[hybrid DFT (HSE06)] monoclinic SrAg3Sb2 [C2/m]: calculated E_gap with SO coupling = 0.00 eV
[DFT (r2SCAN)] cubic Re2Co21B6 [Fm-3m]: interband contribution to ε2 at 3 eV = 18, interband contribution to ε2 at 5 eV = 8.4